Computed values

| Formula | Symmetry | System | Method | Bond angle θ(Si-F-Zn) [degrees] |
|---|---|---|---|---|
| diamond cubic Si | Fd-3m | Zn on Si's site next to interstitial F, charge 0, Cs symmetry, atom: the defect's F, with 1 Si and 1 Zn as neighbours | DFT-r2SCAN | 152 |